Simulation summary

formula, symmetry, system, method, result, expt.
FeVF6, Imma, -, r²SCAN+U, E_f -2.89 eV per atom, -
tetragonal ZnMnGa4Se8, P-4, -, r²SCAN+rVV10, E_f -0.77 eV per atom, -
orthorhombic Ca2BiO2(AsO4), Cmc21, -, "r²SCAN, at 0 K, by one route", spontaneous polarization 15.2 μC/cm², -
Cu2(PO4)(OH), Pnnm, -, r2SCAN, ρ 3.97 g/cm³; decomposition energy (negative if stable) 4 meV atom⁻¹; atomization energy per atom 4.55 eV per atom, "density = 3.97 g/cm³ (libethenite, single crystal)"
orthorhombic Ba2ZnP2, Ibam, -, r2SCAN, ρ 4.65 g/cm³; decomposition energy (negative if stable) -53 meV atom⁻¹; atomization energy per atom 3.57 eV per atom, -
LiMgAlF6, P312, -, r²SCANh, computed band gap 10.10 eV, -
cubic Nb4Rh3B3, Pm-3m, -, r2SCAN, net magnetization 0.00 μ_B/atom, -
rhombohedral Rb2KCu3P2, R-3m, -, r2SCAN, average volume per atom 25.2 Å3/atom, -
monoclinic RbCu2AuTe2, C2/m, -, r²SCAN+rVV10, E_f -0.38 eV per atom, -
tetragonal Li2BaS2, I4/mmm, non-spin-polarized, PBE, E_f -1.63 eV per atom, -
TlHgInTe4, I-4, -, HSE06, computed band gap 0.73 eV, -
orthorhombic CuRhTiO4, Imma, -, r2SCAN, ρ 6.10 g/cm³; atomization energy per atom 5.42 eV per atom, -
cubic barium calcium tungstate, Fm-3m, -, PBE, E_f -2.81 eV per atom, -
Cs2BeSiO4, F-43m, -, r²SCAN+rVV10, ρ 5.33 g/cm³; decomposition energy (negative if stable) 27 meV atom⁻¹; atomization energy per atom 5.35 eV per atom, -
K2HgRuCl6, Fm-3m, -, r²SCAN+rVV10, average volume per atom 26.3 Å3/atom, -
cubic CsRb2P, Fm-3m, -, r2SCAN, net magnetization 0.00 μ_B/atom, -